trigonal BiKCsF₆ (space group P3m1)
functional: r2SCAN+D3(BJ)
remark: doubtful: the average over energy may be far from the value at the Fermi level itself, and can even change the other way
density of states N(E) averaged over approximately EF ± 0.4 eV: 0.292 states/eV per atom

YMo2Si2C (space group P4/mmm)
functional: PBEsol+SOC
density of states N(E) averaged over approximately EF ± 0.2 eV: 0.514 states/eV per atom